Calculated properties

* CsCdIrCl6 (space group P312): vdW-DF-cx average volume per atom 30.8 Å³ per atom
* CoAlCl6 (space group C2/c): r²SCAN+rVV10 (remark: doubtful) harmonic average of the effective mass of holes over crystal directions 4.394 mₑ
* Zr12In2BiPb (space group Fm-3): PET-MAD-S 1.6 (machine-learned potential) lowest zone-center optical phonon frequency (negative if imaginary) 84.05 cm^-1
* Ni2RhAl4 (space group R-3m): PET-OMat-S (machine-learned potential) arithmetic mean of the Voigt and Reuss shear moduli 86.01 GPa, modulus of elasticity (Hill average) 213.7 GPa, elastic tensor component C11 257.1 GPa, elastic tensor component C12 90.87 GPa, elastic tensor component C13 72.65 GPa, elastic tensor component C33 257.3 GPa
* Mn2N (space group P-31m): hybrid DFT (HSE06) (remark: doubtful; without LO-TO splitting) maximum zone-center phonon frequency (no LO-TO splitting) 484 cm^-1
* Cs2MoOCl5 (space group I4mm): MACE-MPA-0 (machine-learned potential) (remark: without LO-TO splitting) maximum zone-center phonon frequency (no LO-TO splitting) 885 cm^-1
* W2CoAg4Cu (space group P4/mmm): DFT (r2SCAN) average volume per atom 15.4 Å³ per atom
* RhPdIn2 (space group P4/mmm), P4/mmm chemical order, 67% hetero-pairs: hybrid DFT (HSE06) (remark: doubtful: it includes the strain energy of another functional's geometry) ΔE relative to the Fm-3m configuration -21.01 meV/atom
* Mn2PtCu8 (space group C2/m): PET-OMat-S (machine-learned potential) (remark: not the ground state) average volume per atom 12.7 Å³ per atom
* spinel Co3Se4 (space group Fd-3m): PET-OMat-S (machine-learned potential) arithmetic mean of the Voigt and Reuss shear moduli 36.74 GPa, modulus of elasticity (Hill average) 98.28 GPa, elastic tensor component C11 163.6 GPa, elastic tensor component C12 69.45 GPa, elastic tensor component C44 31.09 GPa, Poisson's ratio from the Hill-averaged bulk and shear moduli 0.338
* Zr5BSn3 (space group P63/mcm), -1% uniaxial strain along [1-100]: PET-OMat-S (machine-learned potential) strain energy 1.266 meV/atom, longitudinal stress in uniaxial tension (+) or compression (−) -1.990 GPa
* Fe2Se3O12 (space group P21/c): DFT (r2SCAN) (remark: not the ground state) largest atomic spin magnetic moment 4.081 Bohr magnetons